crystal  system  theory  d_min(O–Hf) [Å]  length of the longest oxygen–hafnium bond [Å]  O–Si bond length to the adsorbate [Å]
hydroxylated monoclinic HfO₂(1̄11) surface (2.3 terminal OH/nm², 2.3 bridging OH/nm²)  surface O atom (bonded to 3 Hf, and to Si of the adsorbate; 1.2 Å below the adsorbate-free surface's top heavy atom) beside intact adsorbed Si(OEt)4, θ = 0.76 nm⁻²  r²SCAN+rVV10  2.21  2.34  1.83